Task: estimate the PBE0-D3(BJ)//ωB97X-D3(BJ) result for the pre-reaction complex of the gas-phase oxidative addition Rh(Me-amd)(CO)₂ + HF → RhH(Me-amd)F(CO)₂ (singlet; Me-amd: N,N'-dimethylacetamidinate) (remark: not checked against measurements).
Answer: enthalpy at 298 K relative to the separated reactants -41.2 kJ/mol

Q: What does PBEsol at r2SCAN's lattice give for N on the O site neighboring a missing O atom in C-type Y₂O₃ (charge -1, C1 symmetry, local vibrational mode: the only one) (remark: its lab check passed, but had no case like this; may lie within the host's longitudinal optical band)?
A: The harmonic wavenumber is 602 cm-1.

Task: estimate the r2SCAN meta-GGA result for Sn_i in amorphous Ta₄N (largest-void insertion with ionic relaxation, mean of the per-site values) (remark: a learned potential made the glass).
Answer: Bader charge of Sn (at the easiest hop's saddle) -0.78 e, Bader volume of Sn (at the easiest hop's saddle) 22.7 Å³, magnetic moment of Sn (at the easiest hop's saddle) 0 μB and distance from Sn to its nearest atom (at the easiest hop's saddle) 2.67 Å

Task: estimate the PBEsol ΔSCF on r2SCAN+rVV10 geometries result for a Si atom (bonded to 2 H and 2 Cl) of intact adsorbed SiH2Cl2 on β-Si₃N₄ (10-10) surface without adsorbates (coverage 0.76 × 10¹⁴ cm⁻²) (remark: its lab check passed, but had no case like this; at best metastable, as a reacted form is lower).
Answer: core-level Si 2p3/2 binding energy (from the vacuum level of the adsorbate-free surface, calibrated to one measured line) 108.24 eV and core-level Si 2p3/2 binding-energy shift (relative to the substrate's own line) 0.97 eV

Task: estimate the r2SCAN on r2SCAN+rVV10 geometries result for an N atom (in C8H23HfN4; bonded to 2 C and Hf; N-C 1.45 to 1.46 Å, N-Hf 2.07 Å; one of 2 alike) of reacted Hf(NMe2)4 (split into C8H23HfN4 (on C) and H (on C)) on bare diamond(100), with symmetric dimers (2×1) (coverage 0.99 per nm²) (remark: other products may be lower).
Answer: Bader charge of N (ground state) -1.27 e, Bader charge of N (with the core hole, counting its charge) -1.20 e and adsorbate's gain of Bader electrons with the core hole (which overstates the charge transfer) 0.21

Task: estimate the HSE06 hybrid DFT result for Zr on the In site in ordered In₀.₅Al₀.₅P in P-4m2 (remark: less sure for a partly filled d or f shell; a lower state may be missing; a charge may not be stable; this method missed its lab check).
Answer: transition level above valence band (0/-1) 2.26 eV and transition level below conduction band (0/-1) 0.01 eV

Task: estimate the r2SCAN ΔSCF on r2SCAN+rVV10 geometries result for a C atom (in C6H18N3Sn; bonded to 3 H and N; one of 6 alike) of reacted Sn(NMe2)4 (split into C6H18N3Sn (on Al) and C2H6N (on Al)) on pristine Al(111) (coverage 0.91 × 10¹⁴ cm⁻²) (remark: its lab check passed, but had no case like this; other products may be lower).
Answer: core-level C 1s binding energy (from the Fermi level, calibrated to one measured line) 285.43 eV

Q: What does transition-state theory with Eckart tunneling on ωB97M-V//ωB97X-D3(BJ) give for the reaction of WOCl₃F with HCl to form WOCl₄ and HF in the gas phase (remark: this method missed its lab check on rates)?
A: The log10 of the reaction probability per collision (100 °C, high-pressure limit) is -11.6, the log10 of the reaction probability per collision (200 °C, high-pressure limit) is -10.1, the log10 of the reaction probability per collision (300 °C, high-pressure limit) is -9.1 and the log10 of the reaction probability per collision (400 °C, high-pressure limit) is -8.4.

Task: estimate the RPBE//rev-vdW-DF2 result for the reaction SiH3CH3* → CH3* + SiH3* on Si-terminated tetragonal WSi2(112) precovered with 12.9 O per nm² (1.24 nm² cell) (remark: not checked against measurements; the surface itself rearranges; may include a further rebuilding of the surface).
Answer: reaction energy (each species adsorbed separately) 0.45 eV

Task: estimate the r2SCAN on HSE06 geometries result for Sc on the Zr site neighboring a H interstitial in monoclinic ZrO₂ in P2₁/c (charge -1, spin 1/2, about C1 symmetry, nucleus: O with 4 Zr at 2.14 to 2.29 Å, 2.21 Å from the atom with the most spin) (remark: this charge is never the stable one).
Answer: quadrupole coupling eQVzz/h of ¹⁷O -0.48 MHz and net spin on the atom (in its Voronoi cell) 0.060 electrons

Task: estimate the r2SCAN+rVV10//rev-vdW-DF2 result for CoCl₂ adsorbed on Si-terminated CoSi₂(111) with 16.1 × 10¹⁴ atoms/cm² of predeposited Si (A = 1.12 nm²) (remark: the same calculation in rev-vdW-DF2 missed its lab check on clean surfaces; it may split as it lands).
Answer: adsorption energy (negative if bound) -2.86 eV and change in adsorption energy from the clean surface (positive if weaker) 0.13 eV

Task: estimate the harmonic transition-state theory on optB88-vdW//rev-vdW-DF2 result for SiCl₃F* dissociation to SiCl₃* and F* on C54-phase TiSi₂(131) with mixed Si/Ti termination (indexed with a < b < c) (remark: the same calculation in rev-vdW-DF2 missed its lab check on barriers; the path may rise further; only an estimate, as no saddle converged; further bonds break past the saddle).
Answer: log10 of the forward rate constant in s⁻¹ (200 °C) 10.9, log10 of the forward rate constant in s⁻¹ (300 °C) 11.1, log10 of the forward rate constant in s⁻¹ (400 °C) 11.3, log10 of the backward rate constant in s⁻¹ (300 °C, per site at unit coverages) -7.2 and log10 of the reaction probability per collision from the gas (300 °C) 0.0

Task: estimate the r2SCAN meta-GGA result for a Zn atom (neighbours O at 2.05, 2.07, 2.15, 2.20 and 2.46 Å; nearest metal Ga at 2.77 Å; 3.36 Å from the defect) at an O vacancy holding one H (charge 0; as H on metal; the missing O was bonded to 2 In and 1 Ga; nearest metals Ga at 1.7 Å, In at 2.0 Å, In at 2.4 Å, Ga at 3.3 Å and Zn at 3.4 Å) in amorphous InGaZnO₄ quenched at 3 K/ps (remark: a learned potential made the glass; it may ionize in a larger cell; this form is never the stable one in HSE06).
Answer: net s spin on the atom (in its PAW sphere) 0.035 electrons, net p spin on the atom (in its PAW sphere) 0.028 electrons and net d spin on the atom (in its PAW sphere) 0.017 electrons

Q: What does rev-vdW-DF2 give for an ordered monolayer of the carboxylic acid C13H26O2 (R-COOH → RCOO* + ½ H2, R = dodecyl) on bare WC(0001), ending in W (Γ = 4.55 molecules nm⁻², 1/cell) (remark: this kind of calculation missed its lab check; such changes were mostly too negative; a carboxylate has bent over, and binds through its carbon too)?
A: The change in work function on coating is -0.60 eV.

Task: estimate the HSE06 on r2SCAN geometries result for a Ga atom (bonded to 4 O at 1.78 to 1.90 Å) (the lower in coupling of 2 such) in amorphous Ga-Zn oxide (Ga:Zn = 2:1) (defect-free, quenched sample 7) (remark: such values missed their lab check; a learned potential made the glass).
Answer: quadrupole coupling C_Q of ⁷¹Ga -19.4 MHz

Task: estimate the rev-vdW-DF2 result for the reaction SiF* + H* → HF* + Si* on Si-terminated ZrSi2(021) (axes c < a < b).
Answer: F-Si distance in the transition state (breaking bond) 2.00 Å, F-H distance in the transition state (forming bond) 1.15 Å, magnitude of the transition state's imaginary frequency (rigid slab) 822 cm-1, net Bader charge on the adsorbate in the transition state -0.30 e and zero-point correction to the forward barrier -0.09 eV

Task: estimate the r2SCAN meta-GGA result for the recoil ejection of HfCl from the surface of hydroxylated m-HfO₂(-111) (terminal OH: 2.3 nm⁻², bridging OH: 2.3 nm⁻²) with 3.1 nm⁻² Cl replacing OH (HfCl (bridging ligands included) kicked normal to and out of the surface, 6 Hf-O, 1 Hf-Cl and 1 Cl-Hf bonds to the surface, Hf lying 2.51 Å below the top atom, 1.31 nm² lateral cell, 0 K).
Answer: mean length of its Hf-O bonds to the surface (before the kick) 2.13 Å, length of its Hf-Cl bond to the surface (before the kick) 3.45 Å, length of its Cl-Hf bond to the surface (before the kick) 2.54 Å, Hf-Cl bond length within the group (before the kick) 2.64 Å, total Bader charge of the group (before the kick) 1.92 e and Bader charge of the kicked Hf (before the kick) 2.60 e

Task: estimate the rev-vdW-DF2 result for Ga₂SSe (GaSe structure) bilayer, layers ordered Se-Ga-Ga-S then S-Ga-Ga-Se going up, under AbbA BccB → AbbA CaaC sliding (stacking written from the bottom layer up, anion sites capitalized) (remark: not checked against measurements).
Answer: lattice constant (fixed at the lone layer's) 3.693 Å, change in the electrostatic potential step (vacuum above minus below) 17.4 mV, switchable 2D polarization (half the magnitude of the change in the vertical dipole per area) 0.077 pC/m, 2D elastic constant C11 of one layer 78.3 N/m and 2D elastic constant C12 of one layer 17.7 N/m

Q: What does DD-PBE0 on HSE06 geometries give for C on the N site neighboring Mg on the Al site in w-AlN (charge +1, spin 1/2, about C1 symmetry, nucleus: Al with 3 N at 1.86 to 1.88 Å and 1 C at 1.93 Å, 1.93 Å from the atom with the most spin) (remark: this charge is never the stable one)?
A: The quadrupole coupling eQVzz/h of ²⁷Al is 5.61 MHz and the net spin on the atom (in its Voronoi cell) is 0.006 electrons.

Task: estimate the DD-r2SCAN result for a Ge substitutional neighboring a Se substitutional in diamond cubic Si (net magnetization 1 μB (q = +1), 0 μB (q = 0)) (remark: such values missed their lab check).
Answer: vertical emission energy if radiative (electron capture at charge +1) 0.25 eV, vertical photoionization energy (electron release from charge 0) 0.29 eV, vertical emission energy if radiative (hole capture at charge 0) 0.86 eV and vertical photoionization energy (hole release from charge +1) 0.89 eV

Task: estimate the r2SCAN meta-GGA result for interstitial Fe in GaAl3P4 in P-43m (an ordered alloy) (remark: a lower state may be missing).
Answer: local moment on the Fe atom (charge +1, in its PAW sphere) 2.63 μB and local moment on the Fe atom (charge 0, in its PAW sphere) 2.10 μB

Q: What does LAK on r2SCAN geometries give for Se-doped cubic BN (F-43m) with 6.25% of the N sites substituted (5.3×10²¹ cm⁻³) (periodic neutral impurities, r2SCAN lattice of the undoped host, spin-orbit coupling neglected) (remark: not checked against measurements)?
A: The dopant scattering potential for electrons (rms matrix element times cell volume, between states 1.74 Å⁻¹ apart and 0.00 eV from the band edge) is 51 eV Å³.

Q: What does HSE06-D3(BJ)//r2SCAN+rVV10 give for the etch step (*Ge)SiI3 + H(g) → *Ge• + SiHI3(g) (H• breaking the last Si-Ge back bond, from the Si side) on H-Ge(111) surface with each top Ge atom singly terminated (in-plane cell area of 1.25 nm²) (remark: its electronic state is in doubt; its k-points omit Γ, so the gap may be too wide)?
A: The calculated gap of the thin slab with its surface states (at the transition state) is 0.28 eV.

Task: estimate the r2SCAN meta-GGA result for a suspended (001)-oriented film, 0.66 nm in thickness, of Al₃Hf in I4/mmm (tI8 D0₂₂ lattice, 3 layers thick, both surfaces Al-terminated, at 300 K, conduction along [110]) (remark: not checked against measurements).
Answer: ballistic conductance per width (Fermi level shifted by -0.2 eV) 3.59 G₀/nm, ballistic conductance per width (Fermi level shifted by -0.1 eV) 3.89 G₀/nm, ballistic conductance per width (Fermi level shifted by +0.1 eV) 6.25 G₀/nm and ballistic conductance per width (Fermi level shifted by +0.2 eV) 6.26 G₀/nm

Task: estimate the collision theory for hard spheres 5 Å across result for gas-phase Nb(N(CH₃)₂)5 + HCl → Nb(N(CH₃)₂)4Cl + HN(CH₃)₂ (remark: not checked against measurements; no saddle was found, and the real rate may be far lower).
Answer: log10 of an upper bound on the rate constant in cm³ molecule⁻¹ s⁻¹ (100 °C, high-pressure limit) -9.4, log10 of an upper bound on the rate constant in cm³ molecule⁻¹ s⁻¹ (200 °C, high-pressure limit) -9.4, log10 of an upper bound on the rate constant in cm³ molecule⁻¹ s⁻¹ (300 °C, high-pressure limit) -9.3 and log10 of an upper bound on the rate constant in cm³ molecule⁻¹ s⁻¹ (400 °C, high-pressure limit) -9.3

Q: What does r2SCAN meta-GGA give for an O atom (bonded to 1 Ga and 3 Zn; to 1 Ga and 2 Zn without the defect; 2.70 Å from the defect) at an O vacancy holding two H (charge 0; as two H on metals; the missing O was bonded to 2 Ga and 1 Zn; nearest metals Zn at 1.7 Å, Ga at 2.3 Å, Ga at 2.3 Å, Zn at 3.4 Å and Ga at 3.4 Å) in amorphous Ga-Zn-O with Ga:Zn = 1:2 (remark: not checked against measurements; a learned potential made the glass; with the core hole its sign may differ)?
A: The initial-state O 1s binding-energy shift (relative to its element's mean in the defect-free film) is 0.32 eV and the initial-state O 1s binding-energy shift (relative to the same atom without the defect) is 0.36 eV.

Task: estimate the PBEsol on HSE06 geometries result for N on the O site neighboring Sn on the In site in bixbyite In₂O₃ in Ia-3 (charge +1, spin 1/2, on the In site with 6 O at a mean 2.18 Å, about C1 symmetry, nucleus: N with 1 Sn at 2.12 Å and 3 In at 2.17 to 2.51 Å, part of the defect and with the most spin).
Answer: isotropic ¹⁴N hyperfine coupling a 19.9 MHz, axial ¹⁴N hyperfine coupling b (A∥ = a + 2b) 31.2 MHz, quadrupole coupling eQVzz/h of ¹⁴N 4.09 MHz and net spin on the atom (in its Voronoi cell) 0.710 electrons

Q: What does DFT (PBEsol) give for amorphous Ti₆₀C₁₅N₂₅ (a-Ti₆₀C₁₅N₂₅) (structure obtained by quenching the liquid) (remark: some light atoms bonded to each other; not fully relaxed; a learned potential made the glass)?
A: The density is 4.83 g/cm³.

Q: What does DFT (PBEsol) give for a single Ag adatom at a B step (with a triangular microfacet) of Zn(0001) (remark: the same calculation in r2SCAN+rVV10 missed its lab check on barriers)?
A: The hopping barrier on the upper terrace is 0.009 eV, the hopping barrier along the step's foot is 0.308 eV, the barrier for descending the step by a hop, from its upper edge is 0.087 eV, the Ehrlich-Schwoebel barrier by a hop (descent saddle less terrace saddle) is -0.071 eV, the barrier for descending the step by exchange, from its upper edge is 0.004 eV and the Ehrlich-Schwoebel barrier by exchange (descent saddle less terrace saddle) is -0.154 eV.

Task: estimate the HSE06 hybrid DFT result for Co on the Al site in sapphire (Al₂O₃) (net magnetization 3 μB (q = -1), 2 μB (q = -2)) (remark: such values missed their lab check).
Answer: relaxation energy (charge -1, from the geometry of charge -2) 1.14 eV, Huang Rhys factor (charge -1, from the geometry of charge -2) 14, effective phonon energy (charge -1, along the -1/-2 configuration coordinate) 72 meV, relaxation energy (charge -2, from the geometry of charge -1) 1.09 eV, Huang Rhys factor (charge -2, from the geometry of charge -1) 14 and effective phonon energy (charge -2, along the -1/-2 configuration coordinate) 69 meV

Task: estimate the r2SCAN+rVV10 result for the band of the O-H stretch of hydrogen-bonded OH bonded to Si (the lower in wavenumber of 2 such; 2 modes per cell) at the reacting site before the step O-H* + SiMe3(NMe2) → O-SiMe3* + HNMe2 on α-quartz SiO2(0001) with 9.7 geminal silanols per nm² (1.4 nm² cell) (remark: such values missed their lab check in r2SCAN+rVV10; rough for a hydrogen-bonded group).
Answer: anharmonic wavenumber (Morse estimate) 3171 cm-1

Q: What does rev-vdW-DF2 give for an ordered monolayer of the sulfonic acid C4H10O3S (R-SO3H → RSO3* + H*, R = butyl, H* on a surface anion) on bare β-Ga2O3(010) (2.91 molecules per nm², 2 per cell)?
A: The number of gauche bonds in the tails is 0 per cell, the mean number of bonds to the surface is 1.5 per molecule and the mean bond length from the molecule's O to the surface's Ga is 1.92 Å.